Task: estimate the r2SCAN result for Cu2MgGeTe4 in I-4.
Answer: lowest zone-center optical phonon frequency (negative if imaginary) 53.62 cm⁻¹

Q: What does r2SCAN give for HgGa2S2Se2 in C2 (+4.5% shear strain between [100] and [010])?
A: The lowest zone-center optical phonon frequency (negative if imaginary) is 47.27 cm⁻¹, the orientationally averaged electronic relative permittivity εr,∞ is 6.803 and the directionally averaged long-wavelength refractive index is 2.608.

Task: estimate the r2SCAN result for SrNiAuGa in R3m.
Answer: lowest zone-center optical phonon frequency (negative if imaginary) 75.17 cm⁻¹

Q: What does GAM give for LaIrCu in P-6m2 (remark: doubtful: it relaxed to a cell whose proportions differ from the given one's by over 8%)?
A: The lowest zone-center optical phonon frequency (negative if imaginary) is 88.00 cm⁻¹.

Task: estimate the PBEsol result for β-Sn in I41/amd (+0.8% biaxial strain in the (100) plane).
Answer: lowest zone-center optical phonon frequency (negative if imaginary) 44.11 cm⁻¹

Q: What does MEAM (force field) give for manganese in R-3m (+1% biaxial strain in the (0001) plane)?
A: The lowest zone-center optical phonon frequency (negative if imaginary) is 77.97 cm⁻¹.

Task: estimate the PBEsol result for EuY2O4I in P4/mmm.
Answer: lowest zone-center optical phonon frequency (negative if imaginary) 11.18 cm⁻¹

Task: estimate the r2SCAN result for MgRuGa in Pmmm.
Answer: lowest zone-center optical phonon frequency (negative if imaginary) 147.5 cm⁻¹

Q: What does r2SCAN give for NaAlPH in P63mc?
A: The lowest zone-center optical phonon frequency (negative if imaginary) is 82.84 cm⁻¹.

Q: What does r2SCAN give for CaFeMnP2 in I-4m2?
A: The lowest zone-center optical phonon frequency (negative if imaginary) is 181.9 cm⁻¹.

Q: What does PET-OMAD-S (machine-learned potential) give for CsNbOBrCl3 in P1 (on the lattice of CsVOBrCl3)?
A: The lowest zone-center optical phonon frequency (negative if imaginary) is 44.56 cm⁻¹.

Task: estimate the SevenNet-0 (machine-learned potential) result for Ti2CuPdAl2 in C2/m (on the lattice of Zr2CuPdAl2).
Answer: lowest zone-center optical phonon frequency (negative if imaginary) 52.22 cm⁻¹

Q: What does PBEsol give for Ni6In5Sn in R32?
A: The lowest zone-center optical phonon frequency (negative if imaginary) is 65.36 cm⁻¹.

Task: estimate the HSE06 result for Mg2Sc6C in Fm-3m.
Answer: lowest zone-center optical phonon frequency (negative if imaginary) 42.79 cm⁻¹

Task: estimate the PBEsol result for Ba2N2I in C2/c.
Answer: lowest zone-center optical phonon frequency (negative if imaginary) 57.29 cm⁻¹

Q: What does vdW-DF2 give for CsSrCO3F in P-6m2?
A: The lowest zone-center optical phonon frequency (negative if imaginary) is 90.89 cm⁻¹.